Computed values

PuCo2B2 (space group #139) by r2SCAN -> magnetic moment 1.02 μB/atom
Hf4BN3 (space group R-3m) by r2SCAN+rVV10 -> shear modulus μ 167 GPa, modulus of elasticity in tension 409 GPa
Ac2InTe (space group #225), (321)-oriented surface by r2SCAN -> E_surf 0.48 J/m2
SrAlSiN3 (space group #4) by a search for surface states (r2SCAN) (remark: may differ on a face or cut of like energy) -> calculated energy depth to which empty surface states extend into the bandgap 1.22 eV, calculated in-gap extent of occupied surface states above the bulk VBM 0.00 eV, calculated energy range of the band gap covered by surface states 1.22 eV
Ga2Ti2O7 (space group #14) by r2SCAN -> formation energy -2.67 eV atom⁻¹
S8O (space group #29), (100)-oriented surface by r2SCAN+rVV10 -> E_surf 0.19 J/m2
SrGa2O4 (space group Pnma) by r2SCAN -> volumetric mass density 6.26 g/cc, ΔE vs. competing phases 95 meV atom⁻¹, cohesive energy (E_coh) 5.02 eV atom⁻¹
CuPt-ordered Ga0.5Al0.5As (space group #160) by r2SCAN -> minimum anti-site pair energy 0.00 eV
Ca24Hf3NbO32 (space group P4/mmm) by r2SCAN -> bulk modulus 109 GPa
HgNO2 (space group P21/c), temperature: 300, doping: 20 by r2SCAN with spin-orbit coupling -> transport effective mass of electrons for n = 10²⁰ cm⁻³ at 300 K 2.39 m_0, peak thermoelectric power factor (PF) for electrons at 300 K with a constant relaxation time of 10 fs 10.3 μW/(cm K²), (S²σ)_max for electron doping along the highest-PF axis (CRTA, τ = 10 fs, T = 300 K) 19.3 μW/(cm K²), conductivity effective mass at a hole concentration of 10²⁰ cm⁻³ and 300 K 1.27 m_0, peak thermoelectric power factor (PF) for holes at 300 K with a constant relaxation time of 10 fs 7.4 μW/(cm K²), maximum p-type power factor along the best axis at 300 K (τ = 10 fs) 14.2 μW/(cm K²)
ordered AgCd0.5Zn1.5GaS4 (space group #1) by r2SCAN+rVV10 -> bulk modulus 74 GPa
PbMg2F6 (space group #162) by HSE06 -> calculated Eg^dir 6.75 eV, calculated Eg^SOC 6.10 eV